- HZO (space group Pc), Sb_Hf, polar orthorhombic phase, Hf and Zr in alternate (001) planes, charge -2, spin 1/2, about C1 symmetry, nucleus: Sb with 5 O at 2.04 to 2.45 Å, part of the defect, 3.32 Å from the atom with the most spin: HSE06 (remark: this charge is never the stable one; a lower, rearranged state exists; the isotropic part lacks core polarization) antimony-121 hyperfine interaction tensor eigenvalue of least magnitude 275 MHz, ¹²¹Sb principal hyperfine coupling constant of intermediate magnitude 281 MHz, largest-magnitude principal value of the ¹²¹Sb hyperfine tensor 388 MHz